| formula | system | functional | result |
|---|---|---|---|
| reactant complex of the gas-phase ligand exchange Ni(acac)2 + SiCl4 → Ni(acac)Cl + SiCl3OC(CH3)(CHC(CH3)(O)) | triplet; acac: acetylacetonate | ωB97X-D3(BJ) | interatomic distance R(Ni-O) for the bond cleaved during the reaction 1.93 Å; Mayer bond order for the nickel–oxygen bond that undergoes cleavage in the reaction 1.01; interatomic distance R(Si-Cl) for the bond cleaved during the reaction 2.03 Å; Mayer bond order for the silicon–chlorine bond that undergoes cleavage in the reaction 1.18; Ni–Cl separation for the bond created by the reaction 2.87 Å; Mayer bond order of the new Ni–Cl bond made by the reaction 0.12 |
| the gas-phase ligand exchange Ni(dmap)2 + AlH3 → NiH(dmap) + AlH2(dmap) | dmap: 1-dimethylamino-2-propoxide | ωB97X-D3(BJ) | length of the first reactant's nickel–oxygen bond undergoing reaction 1.84 Å; MBO(Ni–O) for the reacting bond in the first reactant 1.19; net charge on the Ni atom in reactant 1 by Hirshfeld partitioning 0.17 e; d(Al–H) of the reacting bond in the second reactant 1.59 Å; MBO of the reacting Al–H bond in reactant 2 0.95; Al Hirshfeld charge (reactant 2) 0.49 e |